At the SevenNet-l3i5+D3(BJ) (machine-learned potential) level, the (110) surface of CsRbFCl (space group P4mm) (9.5 Å film) shows a surface energy per unit area of 0.18 J/m^2.

According to rVV10, W2Mo2S7Te (space group P1) has a theoretical largest spacing between adjacent energy levels near the Fermi level of 0.767 eV and a theoretical gap between the highest occupied and lowest unoccupied levels of 0.767 eV.

At the DFT-r2SCAN level, a neutral Li interstitial in LiCrSSe (space group R3m) (28-atom cell, from the pure elements) (remark: doubtful: it includes the strain energy of another functional's geometry) shows a defect formation energy of -0.14 eV.

According to DFT-PBE, a neutral vacant magnesium site (site 2 of 2) in Mg2ZrTiS6 (space group R3) (supercell of 40 atoms) has an average outward displacement of the defect's nearest neighbors of 0.066 angstrom and a max. displacement of host atoms of 0.165 angstrom.

At the DFT-PBE level, a neutral vacant nitrogen site (site 3 of 6) in TaNbN2 (space group Pm) (supercell of 24 atoms) shows a near-Fermi-level density of states (DOS, window half-width ≈ 0.4 eV) of 0.250 states/eV per atom.

At the DFT-PBEsol level, K2Y2SO3 (space group Pm) shows a harmonic average of the effective mass of holes over crystal directions of 0.702 m0, a shear modulus (VRH average) of 35.75 GPa, a polycrystalline Young's modulus (Hill) of 90.39 GPa, a highest Γ-point phonon frequency of the simulation cell of 457.6 1/cm, a ΔH_mix relative to KYS2 (R-3m) and KYO2 (R-3m) of 75.06 meV atom⁻¹ and a Poisson's ratio (Voigt–Reuss–Hill average) of 0.264.

At the PET-OMat-S (machine-learned potential) level, CoNiSe4 (space group P2/m) (remark: without LO-TO splitting) shows a highest phonon wavenumber at q = 0 (without LO–TO splitting) of 227 1/cm.

According to DFT-PBEsol, an antimony substitutional on germanium (site 5 of 7) in SiGe7 (space group P3m1) (1/28 substitution) has a cell parameter a of 4.031 angstrom, a c of 13.11 angstrom, an average distance from the dopant site to its 4 nearest neighbors of 2.632 angstrom and a per-atom volume change ΔV/V0 of 2.282 %.

At the DFT-PBE level, InN (110) (space group F-43m) (film 3.6 angstroms in thickness) shows an E_vac − E_CBM of 4.31 eV. Experimentally, InN (P63mc) has an electron affinity of 5.7 eV.

At the DFT-PBE level, TiSb2 (space group I4/mcm) shows a cell parameter a of 6.727 angstrom, a c of 5.797 angstrom, a mass per unit volume of 7.377 g cm⁻³, an average nearest-neighbor distance of 2.903 angstrom and a shortest interatomic distance d_min of 2.899 angstrom. Experiment gives it a = 6.654, c = 5.806 Å (C16).

At the MS2 level, a neutral vacant nitrogen site (site 5 of 8) in GeSi2N4 (space group Pm) (supercell of 28 atoms) (remark: doubtful: the moment doesn't fit the electron count, so bands are partly filled on this k-mesh) shows a total spin magnetic moment of the cell of 0.500 Bohr magnetons and a largest atomic spin magnetic moment of 0.061 Bohr magnetons.

At the DFT-PBEsol level, a neutral tellurium self-interstitial in Al2CTe (space group R3m) (supercell of 28 atoms) shows a max. displacement of host atoms of 1.847 angstrom.